Calculated properties

Ga2Ru3V (P4/mmm, No. 123) by r2SCAN => product of resistivity and electron mean free path along the least favourable axis 18.4 ×10⁻¹⁶ Ω m²